Within PBE, Mn3Ni6InGa2 in P-3m1 is found to have a formation energy per atom of -0.21 eV atom⁻¹.

Within PBE+D3(BJ), GaAlSb2 in Cm (remark: doubtful: it includes the strain energy of another functional's geometry) is found to have a formation energy per atom of -0.09 eV atom⁻¹.

Within r2SCAN+rVV10, BiSbTe3 in P2/m (remark: doubtful: it includes the strain energy of another functional's geometry) is found to have a formation energy per atom of -0.19 eV atom⁻¹.

Ge2Sn in P-3m1 was studied in PBEsol, where its formation energy per atom equals 0.04 eV atom⁻¹.